Task: estimate the WC result for RbLi2As in R3m.
Answer: energy of formation -0.61 eV per atom